## H-precovered Ge₀.₈₇₅Sn₀.₁₂₅(001)-(2×1), reaction site excepted, under −1.9% epitaxial strain to match Ge, reaction SiH2Cl2(g) → SiH2Cl* + Cl* (dissociative adsorption) at the two atoms of one dimer (bare Ge and bare Ge), 2.56 nm² cell
r²SCAN+rVV10 results
remark: one random arrangement of the alloy
d(Si–Ge) at the TS (bond formed): 2.85 Å
d(Cl–Ge) at the TS (bond formed): 2.52 Å
TS bond length of the Si–Cl bond that is cleaved: 2.21 Å
lower bound on the TS imaginary frequency: 102 cm-1